Compound  Symmetry  Case  Theory  Result
monoclinic Sr₂InSbN₄  No. 12  (001) plane strained biaxially by -1.5%  PET-OMat-S (machine-learned potential)  cell volume per atom 14.6 Å^3/atom
monoclinic FeCoSn₂  No. 10  -  PBEsol  cell volume per atom 16.7 Å^3/atom
monoclinic AlGaNP  No. 6  +1.5% shear, axes [001] and [100]  PBE  average nearest-neighbor distance 2.060 angstrom; smallest first-neighbour distance of gallium 1.991 angstrom; maximum first-shell bond length around gallium 2.365 angstrom
hexagonal In₂GaAlS₆  No. 187  under 1 GPa pressure  PET-MAD-S 1.6+D3(BJ) (machine-learned potential)  cell volume per atom 20.4 Å^3/atom